First-principles data

According to GGA-PBEsol, BaCuZnIn (R3m) (remark: without LO-TO splitting) has a highest-frequency Γ mode without LO–TO splitting of 179 1/cm.

At the r²SCAN level, SrCdO2 (P4/mmm) shows an enthalpy of formation of -2.07 eV per atom.